DFT results

AlB2-type niobium diboride in P6/mmm by r2SCAN → phonon-limited resistivity at 300 K along the best direction in r2SCAN, with any correction for spin-orbit coupling 9.86 μΩ cm
MoNb₃ in Fm3̄m by r2SCAN → phonon-limited resistivity at 300 K along the best direction in r2SCAN, with any correction for spin-orbit coupling 11.73 μΩ cm
Ti₂SiC MAX phase by r2SCAN → phonon-limited resistivity at 300 K along the best direction in r2SCAN, with any correction for spin-orbit coupling 17.05 μΩ cm
Sc₂SiSe in Cmcm by r2SCAN → phonon-limited resistivity at 300 K along the best direction in r2SCAN, with any correction for spin-orbit coupling 21.33 μΩ cm
NbZr₄C₅ in C2/m, spin-orbit: if heavy by r2SCAN → phonon-limited resistivity at 300 K along the best direction in r2SCAN, with any correction for spin-orbit coupling 20.43 μΩ cm, ratio of the highest to the lowest resistivity by direction in r2SCAN, with any correction for spin-orbit coupling 1.20, phonon-limited resistivity at 77 K by Ziman's formula in r2SCAN, with any correction for spin-orbit coupling 1.74 μΩ cm, rise of the phonon-limited resistivity with temperature at 300 K 0.476 % per K, Drude lifetime of the electrons at 300 K in r2SCAN, with any correction for spin-orbit coupling 11.5 fs, plasma energy in r2SCAN, with any correction for spin-orbit coupling 4.35 eV
Ho2GaSe in Cmcm by r2SCAN → phonon-limited resistivity at 300 K along the best direction in r2SCAN, with any correction for spin-orbit coupling 25.01 μΩ cm
Ti₂ScN₃ in P3̄m1, spin-orbit: if heavy by r2SCAN → phonon-limited resistivity at 300 K along the best direction in r2SCAN, with any correction for spin-orbit coupling 23.94 μΩ cm, ratio of the highest to the lowest resistivity by direction in r2SCAN, with any correction for spin-orbit coupling 1.56, phonon-limited resistivity at 77 K by Ziman's formula in r2SCAN, with any correction for spin-orbit coupling 2.01 μΩ cm, rise of the phonon-limited resistivity with temperature at 300 K 0.449 % per K, Drude lifetime of the electrons at 300 K in r2SCAN, with any correction for spin-orbit coupling 6.9 fs, plasma energy in r2SCAN, with any correction for spin-orbit coupling 5.12 eV
Y4Zn3Al in Pmmm by r2SCAN → phonon-limited resistivity at 300 K along the best direction in r2SCAN, with any correction for spin-orbit coupling 37.65 μΩ cm